{"formula": "decomposition of adsorbed CH3NCH to adsorbed CH3N and adsorbed CH on the Mo(110) surface", "xc": "r2SCAN+rVV10//rev-vdW-DF2", "remark": "not checked against measurements", "reaction energy (each species adsorbed separately) [eV]": -1.09}
{"formula": "Nb3Be2", "sg": "P4/mbm", "case": "r2SCAN structure", "xc": "LAK + Boltzmann transport with a constant mean free path", "remark": "the same calculation in r2SCAN missed its lab check", "apparent carrier density from the size of the mean Hall coefficient at 295 K [×10²² cm⁻³]": 2.86, "Hall mobility at 295 K per nm of mean free path [cm²/(V s)]": 2.31}
{"formula": "amorphous WO3 with 4.1 OH per nm² (a model of tungsten's native oxide)", "case": "reaction O-H* + HfCp2Cl2 → O-Hf(C5H5)2Cl* + HCl (HfCp2Cl2 = dichlorobis(cyclopentadienyl)hafnium), 1.46 nm² cell", "xc": "rev-vdW-DF2//r2SCAN+rVV10", "remark": "r2SCAN+rVV10 missed its lab check on barriers; a lower path may exist; a structure isn't fully relaxed; one patch of a glass that a learned potential made", "activation barrier (from the adsorbed state) [eV]": 0.67, "transition-state energy (relative to the separated reactants) [eV]": -0.22}
{"formula": "rutile TiO2 with 1 Sn for Ti in 8 formula units", "case": "(101) film clamped to the lattice of MoO2, space group P1, the ideal rutile cell's axes", "xc": "LDA", "remark": "not checked against measurements; for one orientation of the dopants; undoped rutile TiO2 comes out much too soft; includes local shifts around the defects", "mean polar displacement of Ti along a [Å]": 0.017, "mean polar displacement of Ti along b [Å]": 0.021, "mean polar displacement of Ti along c [Å]": 0.004}
{"formula": "polar Pca2₁ phase of Hf0.5Zr0.5O2 with 6.25 cat.% La and compensating vacancies on 1.56% of O sites", "case": "(001) layer under equibiaxial strain of -2%, one Hf15Zr15La2O63 special quasi-random cell, domain-wall-free switching with interchange of spacer and polar sublayers", "xc": "HSE06 on r2SCAN+rVV10 geometries", "remark": "not checked against measurements", "switching barrier [meV per formula unit]": 55.1}
{"formula": "AlMe2Cl adsorbed on amorphous Si3N4 with 4.3 NH2 and 4.3 NH per nm²", "case": "coverage 0.86 per nm², intact", "xc": "RPBE-D3//r2SCAN+rVV10", "remark": "not checked against measurements; one small patch, and a learned potential made the glass; counts from the monomer, though the vapour can be largely dimers; the surface is metastable, as it has a lower form", "adsorption energy (negative if bound) [eV]": -1.81}
{"formula": "surface-hydroxylated m-HfO2(-111) (2.3 OH_t and 2.3 OH_br per nm²)", "case": "C atom (in C2F3O2; bonded to 2 O and C) of the adsorbed product of the step OH* + CF3COOH → O2CCF3* + H2O, adsorbed at an areal density of 0.76/nm²", "xc": "r2SCAN+rVV10", "remark": "the product may have lower forms", "shortest bond length C-O [Å]": 1.24, "longest bond length C-O [Å]": 1.26, "bond length C-C [Å]": 1.55, "height above the adsorbate-free surface's top heavy atom [Å]": 0.8}
{"formula": "γ-indium monoselenide", "sg": "No. 160", "case": "Cu interstitial", "xc": "HSE06", "distance from the Cu atom to its nearest neighbour, Se (charge +1) [Å]": 2.32}